Computed values

r2SCAN predicts that Pt₃Cd intermetallic [Cmmm, orthorhombic] has an absorption length at 30.4 nm (TDDFT) of 9.2 nm, an absorption length at 58.4 nm (TDDFT) of 4.9 nm, a reflectance at a wavelength of 30.4 nm from time-dependent density functional theory of 2.6 % and a reflectance at a wavelength of 58.4 nm from time-dependent density functional theory of 19.0 %. HSE06 with spin-orbit coupling predicts that AuBr [Cmme] has a difference between the direct and fundamental band gaps (HSE06+SOC) of 0.17 eV and a HSE06 band gap reduction due to spin-orbit coupling of 0.03 eV. r2SCAN gives Bi₂SeI [R3̄m, rhombohedral] a hyperbolic bandwidth of 0.00 eV, a chroma of 4, a CIE L* of 70, an a* of 1, a CIE 1976 colour parameter b* of -4 and a solar-weighted absorptance of a planar surface of 60 %. r²SCAN, averaged at 300 K gives K2NiF4-type calcium orthogermanate a direction-averaged hole mass of 1.424 m_0.